Lu2O6Te [P321] was studied in r2SCAN, where its energy of formation equals -2.75 eV/atom. Al2Au6C3V6 [P-3m1] was studied in r2SCAN, where its energy of formation equals -0.39 eV/atom. AlLi2Pt [F-43m] was studied in r2SCAN, where its energy of formation equals -0.73 eV/atom. As2Ba2Th [P-3m1] was studied in PBEsol, where its energy of formation equals -1.08 eV/atom. Within r2SCAN, C2Nb3O2 [R-3m] is found to have an energy of formation of -1.45 eV/atom. CaF6Hg2 [Immm] was studied in r2SCAN+rVV10, where its energy of formation equals -2.54 eV/atom. Br3PbRb [R-3] was studied in r2SCAN+rVV10, where its energy of formation equals -1.41 eV/atom. AuCoSn2 [P-3m1] was studied in r2SCAN+rVV10, where its energy of formation equals -0.06 eV/atom. CdHg2S4Zn [Pmm2] was studied in r2SCAN+rVV10, where its energy of formation equals -0.52 eV/atom. Within r2SCAN+rVV10, HoSbZr [I4/mmm] is found to have an energy of formation of -0.93 eV/atom. Within r2SCAN, CSb2Zr2 [P-3m1] is found to have an energy of formation of -0.68 eV/atom. Within r2SCAN+rVV10, I6LuRb3 [P21/c] is found to have an energy of formation of -1.65 eV/atom.